With DFT (PBE), we obtain for tetragonal LaC2 (I4/mmm) (+1.6% uniaxial strain along [001], other dimensions held) a density of states within about 0.2 eV of the Fermi level of 0.362 states/eV per atom, a mean Fermi velocity of 6.922 10⁵ m/s, an energy relative to the unstrained cell of 4.349 meV/atom and a uniaxial stress, positive in tension of 4.883 GPa.
Calculations on Cu3 Mg1 S2 Se2 (No. 156) with DFT-LDA yield a density of states within about 0.2 eV of the Fermi level of 0.709 states/eV per atom.
Calculations on Ge4 Ir2 Ni1 Pt1 (No. 6) with WC yield a density of states within about 0.2 eV of the Fermi level of 0.198 states/eV per atom.
Calculations on α-Hf (at 3 GPa) with DFT (PBEsol) yield a density of states within about 0.2 eV of the Fermi level of 0.784 states/eV per atom, a mean Fermi velocity of 3.524 10⁵ m/s, a Drude plasma energy (mean over directions) of 4.326 eV, a Drude plasma energy (in the basal plane) of 4.224 eV, a Drude plasma energy (along c) of 4.521 eV and a resistivity times mean free path, ρλ (mean over directions) of 13.38 10⁻¹⁶ Ω m².
With DFT-LDA, we obtain for Co3 Ge1 Ni1 Si3 (No. 6) a density of states within about 0.2 eV of the Fermi level of 0.441 states/eV per atom.
With r2SCAN meta-GGA, we obtain for Cu3In3Sn2 (P4mm) a density of states within about 0.2 eV of the Fermi level of 0.377 states/eV per atom.
Calculations on Pt (No. 225) with DFT (PBE) yield a density of states within about 0.2 eV of the Fermi level of 1.895 states/eV per atom, a mean Fermi velocity of 4.094 10⁵ m/s, a Drude plasma energy (mean over directions) of 8.474 eV and a resistivity times mean free path, ρλ (mean over directions) of 3.601 10⁻¹⁶ Ω m². In experiments on it, the plasma energy is 5.15 eV (fcc, optical).
Calculations on ordered CdSe0.5Te0.5 (No. 166) with r2SCAN meta-GGA yield a density of states within about 0.2 eV of the Fermi level of 0.221 states/eV per atom and a mean Fermi velocity of 4.476 10⁵ m/s.
With r2SCAN+rVV10, we obtain for Ca1 Hg3 (No. 221) a density of states within about 0.2 eV of the Fermi level of 0.455 states/eV per atom and a mean Fermi velocity of 8.824 10⁵ m/s.
With DFT (PBEsol), we obtain for CoNiGeSi (Pmm2) (-1.2% biaxial strain in the (010) plane) a density of states within about 0.2 eV of the Fermi level of 0.514 states/eV per atom, a mean Fermi velocity of 3.173 10⁵ m/s, an energy relative to the unstrained cell of 2.295 meV/atom and a mean in-plane stress, positive in tension of -2.942 GPa.
Calculations on ordered SnSi1.5Ge0.5C2 (No. 156) (-2.25% biaxial strain in the (0001) plane, other dimensions held) with LAK yield a density of states within about 0.2 eV of the Fermi level of 0.138 states/eV per atom.
Calculations on ordered PtS0.5Se0.5Te (No. 156) with r2SCAN+rVV10 yield a density of states within about 0.2 eV of the Fermi level of 0.460 states/eV per atom.